Simulation summary

1. CsK3Na8 in P3m1: r2SCAN meta-GGA nearest neighbours (Na–Na) 3.74 Å, nearest neighbours (K–Na) 4.36 Å, nearest neighbours (Cs–Na) 4.44 Å